Computed values

| compound | space group | functional | V/N [Å³ per atom] |
|---|---|---|---|
| Bi2PtO6 | P42/mnm, no. 136 | r2SCAN+rVV10 | 13.7 |
| AgCdGaTe3 | Cm, no. 8 | r2SCAN+rVV10 | 31.7 |
| SrTi3Ag5 | Pmma, no. 51 | DFT (r2SCAN) | 20.0 |
| Sr2V2O5 | Ama2, no. 40 | r2SCAN+U | 13.7 |
| Mn(SH)Br | P3m1, no. 156 | r2SCAN+rVV10 | 19.7 |
| CrTiF8 | P21/c, no. 14 | r2SCAN+U+rVV10 | 12.0 |
| GeIr2O7 | P21/c | r2SCAN+rVV10 | 10.5 |
| RaLaV2O6 | P4/nmm, no. 129 | r2SCAN+U | 12.5 |